Computed values

Within LAK on r2SCAN geometries, a Zn atom (neighbours O at 1.83, 1.85 and 2.40 Å; nearest metal In at 2.80 Å; 2.42 Å from the defect) at an O vacancy holding one H (charge 0; as H on metal; the missing O was bonded to 2 In and 1 Zn; nearest metals In at 1.6 Å, Zn at 2.4 Å, In at 2.4 Å, Ga at 3.0 Å and In at 3.7 Å) in low-density amorphous structure of InGaZnO4 at 4.75 grams per cubic centimetre (remark: not checked against measurements; a learned potential made the glass; it may ionize in a larger cell; the isotropic part lacks core polarization; this form is never the stable one in HSE06) is found to have an isotropic ⁶⁷Zn hyperfine coupling constant of 122 MHz, a zinc-67 principal hyperfine parameter A of smallest magnitude of 109 MHz, a ⁶⁷Zn hyperfine coupling Ayy (intermediate-magnitude principal value) of 117 MHz and a largest-magnitude principal component of the zinc-67 hyperfine interaction of 141 MHz.

Within HSE06 on r2SCAN geometries, a Zn atom (neighbours O at 1.88, 1.98 and 2.20 Å; H at 1.94 Å; nearest metal Zn at 2.59 Å; 1.68 Å from the defect) at an O vacancy holding one H (charge 0; as H on metal; the missing O was bonded to 1 Ga and 3 Zn; nearest metals Zn at 1.7 Å, Zn at 2.0 Å, Zn at 2.1 Å, Ga at 2.2 Å and Zn at 3.3 Å) in amorphous Ga-Zn oxide (Ga:Zn = 1:2) (remark: not checked against measurements; a learned potential made the glass; the isotropic part lacks core polarization; this form is never the stable one in HSE06) is found to have an isotropic ⁶⁷Zn hyperfine coupling constant of 121 MHz, a zinc-67 principal hyperfine parameter A of smallest magnitude of 112 MHz, a ⁶⁷Zn hyperfine coupling Ayy (intermediate-magnitude principal value) of 118 MHz and a largest-magnitude principal component of the zinc-67 hyperfine interaction of 134 MHz.

Within LAK on r2SCAN geometries, a Zn atom (neighbours O at 1.97, 2.00 and 2.04 Å; H at 1.67 Å; nearest metal Zn at 2.83 Å; 1.67 Å from the defect) at an O vacancy holding one H (charge 0; as H on metal; the missing O was bonded to 1 Ga and 2 Zn; nearest metals Ga at 1.8 Å, Zn at 1.9 Å, Zn at 1.9 Å, Zn at 3.2 Å and Zn at 3.3 Å) in amorphous ternary oxide containing gallium and zinc in a mole ratio of 1 to 5 (remark: not checked against measurements; a learned potential made the glass; it may ionize in a larger cell; the isotropic part lacks core polarization; this form is never the stable one in HSE06) is found to have an isotropic ⁶⁷Zn hyperfine coupling constant of -13.5 MHz, a zinc-67 principal hyperfine parameter A of smallest magnitude of -9.9 MHz, a ⁶⁷Zn hyperfine coupling Ayy (intermediate-magnitude principal value) of -14.7 MHz and a largest-magnitude principal component of the zinc-67 hyperfine interaction of -16.0 MHz.